Formula; Functional; B0 [GPa]; experimental value
fcc Pt; SevenNet-0 (machine-learned potential); 251; bulk modulus = 279 GPa